Simulation summary

calcium rhenium antimonide CaReSb₂ (P4/nmm), lattice parameters set to CaMnSb₂ values; DFT-r2SCAN; mean distance to the nearest neighbour 2.951 Å; mean distance from the Re site to its 4 nearest neighbours 2.704 Å
CrAl12 (Im-3), on the lattice of CrPd12; DFT-PBEsol; mean distance to the nearest neighbour 2.599 Å; mean distance from the Al site to its 11 nearest neighbours 2.715 Å
copper germanide (Cu₃Ge) (Pm3̄m), sheared by +1.5% between the [001] and [110] axes; DFT-r2SCAN; mean distance to the nearest neighbour 2.584 Å; shortest distance from Ge to its first shell of neighbours 2.584 Å; longest distance from Ge to its first shell of neighbours 2.612 Å
Ba₂AlSbO₆ (Fm3̄m), lattice parameters set to Sr₂AlSbO₆ values; DFT-PBEsol; mean distance to the nearest neighbour 2.084 Å; mean distance from the Ba site to its 12 nearest neighbours 2.749 Å